DFT results

compound; system; method; remark; carbon–host closest-approach distance [Å]; C coordination number
added carbon atom in amorphous Mo2C; avg. over cells, site of lowest energy; DFT (r2SCAN); "a most stable site has a host atom moved to another place, and a lower one may have been missed; a learned potential made the glass"; 2.06; 5.7